At the r²SCAN+rVV10 level, CuSiO<sub>3</sub> in Pmma (remark: not the ground state; doubtful) shows a softest optical mode frequency at q = 0 (negative if unstable) of 46.72 cm⁻¹.

According to GFN1-xTB (tight binding), Ag<sub>4</sub>I<sub>3</sub>Cl in Pm-3m (remark: doubtful: the cell and its end members may not have kept one structure) has a mixing enthalpy with respect to Fm-3m AgCl and Fm-3m AgI of -16.08 meV/atom.

At the GW (G0W0 from PBEsol) level, SiGe in P3m1 (at 3 gigapascals) shows a theoretical electronic band gap of 0.91 eV. In experiments on Si0.5Ge0.5 (alloy, amorphous), the optical gap is 1.45 eV (film, hydrogenated a-Si,Ge:H, about 50 at.% Ge, glow discharge, Tauc plot).

According to DFT-LDA, BeCdSnSiP<sub>4</sub> in I-4 has a hole effective mass m<sub>h</sub>* harmonically averaged over directions of 0.227 m_e.

At the PET-MAD-S 1.6 (machine-learned potential) level, SrLaCuIn in F-43m shows a modulus of rigidity (Hill average) of 16.44 GPa, a Young's modulus E in the Hill approximation of 43.42 GPa, an elastic stiffness coefficient c<sub>11</sub> of 58.05 GPa, an elastic stiffness coefficient c<sub>12</sub> of 31.42 GPa, an elastic stiffness coefficient c<sub>44</sub> of 18.93 GPa and a polycrystalline Poisson's ratio ν (Hill average) of 0.320.

At the r2SCAN meta-GGA level, Be<sub>5</sub>Hf in P6/mmm shows an elastic stiffness coefficient c<sub>33</sub> of 292.6 GPa, an elastic stiffness coefficient c<sub>44</sub> of 173.9 GPa, a polycrystalline Poisson's ratio ν (Hill average) of 0.144, a longitudinal sound velocity v<sub>l</sub> (polycrystalline) of 7.040 km/s, a transverse sound velocity v<sub>t</sub> of the polycrystalline aggregate of 4.539 km/s and an elastic-constant Debye temperature T<sub>D</sub> of 685.9 K.

According to r²SCAN-L, Sc6Ir3Cu2Ag in Immm has a mean atomic volume of 17.3 Å³/atom.

At the MACE-MPA-0 (machine-learned potential) level, LaZn<sub>3</sub>Si in P4mm shows a mean atomic volume of 19.2 Å³/atom.